Computed values

Sb4S2SeTe3 in Cm, sheet, 1 layer by rVV10 (remark: doubtful) → ionization potential (IP) 6.07 eV
strontium nitride fluoride, film with its surfaces parallel to the (001) planes, ~13 Å thick, outermost F replaced by H by SG4 → ionization potential (IP) 2.45 eV
tetragonal double perovskite strontium zinc tungstate, (1 0 0)-oriented surface, slab thickness = 11.1 Å by DFT-r2SCAN → ionization potential (IP) 5.81 eV
Mn3PtS8 in R-3m, No. 166, 2D form, N = 2 layers by DFT-r2SCAN → ionization potential (IP) 6.18 eV
SnGe5 in P21/m, No. 11, (0 1 0)-oriented surface, 8.2 Å thick hydrogen-passivated film by r2SCAN+rVV10 → ionization potential (IP) 4.56 eV
HfTi2Se6 in P-31m, No. 162, 2D form, 1L by HSEsol (remark: doubtful: this k-mesh is coarse for a metal) → ionization potential (IP) 5.66 eV
AgZnAsO4 in I-4, No. 82, (1 0 0)-oriented surface, slab thickness = 12.4 Å by r2SCAN+rVV10 → ionization potential (IP) 6.86 eV
Cs3Au2Br in P4/mmm, No. 123, (1 1 0)-oriented surface, slab thickness = 5.9 Å by DFT-PBEsol → ionization potential (IP) 3.55 eV
In3Ga3S2Te4 in Cm, No. 8, 2D form, 1L by DFT (LDA) → ionization potential (IP) 5.34 eV
Cd2OSe in Pnma, No. 62, (1 0 0)-oriented surface, slab thickness = 9.0 Å by r2SCAN+D4 → ionization potential (IP) 4.92 eV
SiC, sheet by WC → ionization potential (IP) 4.95 eV
antifluorite Li2S in Fm-3m, (110) surface, 16.1 Å film by PBEsol+D3(BJ) → ionization potential (IP) 5.40 eV
La2SbTe3 in P4/nmm, No. 129, (1 0 0)-oriented surface, slab thickness = 8.8 Å by sX-LDA → ionization potential (IP) 4.98 eV
SnInSbTe4 in R3m, No. 160, 2D form, N = 2 layers by DFT (LDA) (remark: doubtful) → ionization potential (IP) 5.32 eV
CaBiS2Cl in C2/m, No. 12, (1 0 0)-oriented surface, slab thickness = 13.2 Å by DFT-PBEsol → ionization potential (IP) 5.45 eV
SrTcO3 in C2/m, No. 12, (1 0 0)-oriented surface, slab thickness = 12.2 Å by DFT (LDA) → ionization potential (IP) 3.48 eV
Ag2PbBr4 in C2/m, (110) surface, 12.7 Å film by HSE03 → ionization potential (IP) 6.80 eV
LiBaInCl6 in P312, No. 149, (11-20)-oriented surface, slab thickness = 6.6 Å by DFT-PBEsol → ionization potential (IP) 7.30 eV
Li9BiSb2 in Immm, (001) surface, 20.8 Å film by WC → ionization potential (IP) 3.68 eV
CsInBr3 in Fm-3m, (110) surface, 12.1 Å film by DFT-PBEsol → ionization potential (IP) 5.09 eV
Sb2SeTe2 in P-1, No. 2, 2D form, 1L by PBEsol+D3(BJ) → ionization potential (IP) 5.11 eV
PbSnSTe in Cm, No. 8, (0 1 0)-oriented surface, slab thickness = 8.6 Å by DFT-PBEsol → ionization potential (IP) 4.60 eV
16H polytype of cadmium iodide in P63mc, No. 186, 2D form, N = 2 layers by HSE06+D3 → ionization potential (IP) 7.00 eV
Cs2TeO2F4 in C2/m, (010) surface, 9.4 Å film by DFT-HSE06 → ionization potential (IP) 7.28 eV